Computed values

Compound & Case & Functional & Remark & Lower bound on log10(r_uptake on Ru(0001) / r_uptake on SiOCH) at 150 °C & Lower bound on log10(r_uptake on Ru(0001) / r_uptake on SiOCH) at 250 °C & Upper bound on log10 of the uptake-rate ratio, Ru(0001) to SiOCH, at 150 °C & Upper bound on log10 of the uptake-rate ratio, Ru(0001) to SiOCH, at 250 °C \\
\hline
Ru(0001) (bare) versus SiOCH, represented by methylated amorphous SiO2 with 2.8 Si–CH3 and 1.4 OH per nm² & initial uptake of tricarbonyl(trimethylenemethane)ruthenium after the inhibitor butylphosphonic acid (100 Pa; a full layer wherever it stays), p_precursor = 10 Pa & transition-state theory on optB88-vdW//r2SCAN+rVV10 (no better than guessing on published processes) & r2SCAN+rVV10 missed its lab check on sticking probabilities; first steps on ideal surfaces, not a film's selectivity; one patch of a glass that a learned potential made; the limits are for a further step that takes 1 s or no time; the slab may have a lower form; this approach missed its lab check on selectivity; uptake on Ru(0001) is rough & -51.2 & -41.6 & -49.6 & -37.8 \\